1. NbAg3 (space group P4/nmm), -1.5% uniaxial strain along [001]: PBEsol N(E) within ~0.2 eV of E_F 0.442 states/eV per atom, strain energy 1.462 meV/atom, applied uniaxial stress (σ > 0 for tension) -1.726 GPa
2. SiS2 (space group P21/c), on the lattice of GeS2: LDA calculated energy band gap 2.57 eV
3. orthorhombic Ta3W3Mo2 (space group Immm, no. 71), uniaxial [001] strain of -2.4%: HSE06 calculated energy band gap 0.00 eV
4. rhombohedral W3Ti2Si2C7 (space group R3m, no. 160): PET-OMat-S (machine-learned potential) elastic modulus C44 27.40 GPa, ν_VRH 0.380, polycrystalline longitudinal sound velocity 5.885 km/s, v_t (polycrystal) 2.589 km/s, Debye temperature derived from elastic moduli 376.7 K
5. triclinic C8H6N2O2Se4 (space group P-1, no. 2), (100) in-plane biaxial strain of +0.8%: LDA (remark: doubtful) m_e* 0.63 m₀
6. HfZrTiSe6 (space group Cm): LDA (remark: doubtful: it includes the strain energy of another functional's geometry) formation energy from the elements -1.31 eV atom⁻¹
7. Ni3HgAlGa (space group Pmmm), +1% biaxial strain in the (001) plane: r2SCAN N(E) within ~0.4 eV of E_F 0.467 states/eV per atom, strain energy 1.544 meV/atom, average in-plane stress (σ_xx + σ_yy)/2 (tensile > 0) 1.906 GPa
8. orthorhombic BaSrMgS2I2 (space group Cmcm, no. 63): HSE06 E − E(I4mm ordering) 1.606 meV/atom
9. trigonal RbZnCoH6 (space group P312, no. 149): HSEsol V/N 11.1 Å³ per atom
10. Nb5Ge3 (space group I4/mcm), at 10 GPa: BEEF-vdW N(E) within ~0.4 eV of E_F 0.438 states/eV per atom
11. La2Mn3ZnGe4 (space group P-4m2): SevenNet-l3i5 (machine-learned potential) compression modulus 70 GPa
12. tetragonal Mn2Rh5Cu (space group I4/mmm, no. 139), P = 8 GPa: PET-OMat-S (machine-learned potential) (remark: not the ground state) V/N 12.8 Å³ per atom